DFT results

- KIn2CSb (P4mm): r²SCAN volume 28.2 Å³/atom
- NiAs-type NiS, -1.5% uniaxial strain along [1-100]: DFT-LDA density of states within about 0.2 eV of the Fermi level 0.594 states/eV per atom, mean Fermi velocity 3.545 10⁵ m/s, energy relative to the unstrained cell 0.797 meV/atom, uniaxial stress, positive in tension -1.521 GPa
- BrCaF (P4/nmm), on the lattice of CaFCl: GGA-PBEsol calculated smallest direct gap 4.548 eV
- BaFe2O4 (Cm): PBE+U calculated gap between filled and empty bands at the mesh's k-points, which can be wider than the band gap (0 if under 0.1 eV) 3.18 eV